Calculations on interstitial hydrogen in an amorphous ZrO2 stack between TiN(001) electrodes, enriched by 5.2 O per nm² (embedded 2.7 Å in the electrode at interface 1, 8.6×10¹³ cm⁻²) with HSE06 hybrid DFT (remark: one site in one model; only its sign was checked against measurements) yield a shift of the electron barrier (positive if the effective work function rises) of -0.05 eV.

With LAK, we obtain for Ti on Zr's site in a stack of orthorhombic Hf0.5Zr0.5O2 between TiN(111) electrodes with 5.6 more O per nm² (3.0 Å from the electrode's outer plane at interface 2, at a site bonded to 6 O, 6.3×10¹³ per cm²) (remark: one site in one model; the oxide holds a little charge at the Fermi level; only its sign was checked against measurements) a shift of the electron barrier (positive if the effective work function rises) of 0.11 eV.